Calculated properties

At the PBEsol level, the band of the bend of OH bonded to Si (mixed with the Si-O stretch of OH bonded to Si; motion of the slab's own bonds; the higher in wavenumber of 2 such; 2 modes per cell) at the reacting site before the step O-SiMe3* + ZrCl4 → O-ZrCl3* + SiMe3Cl (earlier: SiMe3(NMe2) binds at O-H and loses NMe2 as HNMe2) on hydroxylated (101) face of α-cristobalite SiO2 with 4.9 OH nm⁻² present as single silanols (1.6 nm² cell) (remark: not checked against measurements; rough, from few k-points) shows an infrared intensity (per cell, summed over both in-plane directions) of 230 km/mol.
According to rev-vdW-DF2, the band of the Si-H stretch of SiH bonded to three Si (one mode per cell) beside the reacting site before the step SnH4(g) → SnH3* + H* (at two bonded surface atoms (bare Si and bare Si)) on otherwise H-covered Si(110) (1.3 nm² cell) (remark: not checked against measurements) has an infrared intensity (per cell, field normal to the surface) of 9.8 km/mol.